Computed values

Q: What does DFT-r2SCAN give for RhPdAs [P4/nmm]?
A: The energy of formation is -0.49 eV per atom.

Q: What does r2SCAN+rVV10 give for MoTeSe [R3m]?
A: The energy of formation is -0.50 eV per atom.

Q: What does DFT-r2SCAN give for FeRh2V [I4/mmm, tetragonal]?
A: The energy of formation is -0.33 eV per atom.

Task: estimate the DFT-r2SCAN result for CaGe2N4Zn [I-4, tetragonal].
Answer: energy of formation -0.49 eV per atom